Calculated properties

pristine Cu(111), HfCl4 adsorbed on a full inhibitor layer of thiophene (bound by thiophene → C4H3S* + ½ H2; 4.7 per nm²), less one molecule per cell,, 1.48 nm² cell by r2SCAN+rVV10 (remark: the inhibitors move aside, over an unknown barrier) -> shortest distance from the molecule's Hf to an inhibitor's C 2.53 Å, shortest distance from the molecule's Hf to an inhibitor's S 2.69 Å, height of the precursor's Hf above the undisturbed layer's top heavy atom -0.4 Å, net Bader charge of the adsorbed molecule -0.26 e